Calculated properties

monoclinic AlInO3 [Cm, #8], ε_biax = -1% in the (001) plane / revPBE+D3 / atomic volume 11.2 Å3/atom
trigonal MoWTa [P3m1, #156] / r2SCAN+rVV10 / atomic volume 16.4 Å3/atom
Mg2ZnO3 [P-3m1], -2.4% uniaxial strain along [0001] / RPBE+D4 / lowest q = 0 optical phonon frequency ν_opt (minus sign if imaginary) 144.1 cm-1 / average high-frequency dielectric constant 3.727 / zero-frequency electronic refractive index (directional average) 1.931 / optical anisotropy Δn (n_e − n_o) -0.034
rhombohedral Sn3Ge7 [R3m, #160] / PBEsol / atomic volume 26.3 Å3/atom
tetragonal PZT 50/50 (Pb2ZrTiO6) [I4/m, #87] / PBE / theoretical electronic band gap 2.13 eV
MgCd3Zn2S6 [P3m1], +1% biaxial strain in the (0001) plane / PBE / direction-averaged hole mass m_h (harmonic mean) 0.425 mₑ / strain energy E_s 1.246 meV atom⁻¹ / average in-plane stress (σ_xx + σ_yy)/2 (tensile > 0) 1.009 GPa
Zr2Ag [I4/mmm] / r2SCAN / N(E) within ~0.2 eV of E_F 0.529 states/eV per atom / Fermi-surface average of v_F 4.398 10⁵ m/s
orthorhombic CuAgO [Cmme, #67], under uniaxial strain of +2% in the [001] direction / PBEsol / strain energy E_s 0.062 meV atom⁻¹ / uniaxial stress (tension positive) 0.175 GPa
monoclinic NbTaC [P2/m, #10] / PBE / E_f -0.60 eV per atom
orthorhombic sodium orthovanadate (Na3VO4) [Pmn21, #31] / r2SCAN / largest single-site spin moment (m_max) 0.000 Bohr magnetons
Zr2S3Se [P3m1] / LDA / direction-averaged hole mass m_h (harmonic mean) 0.290 mₑ
CdSnSeTe [R3m] / PBE / N(E) within ~0.2 eV of E_F 0.174 states/eV per atom / Fermi-surface average of v_F 5.129 10⁵ m/s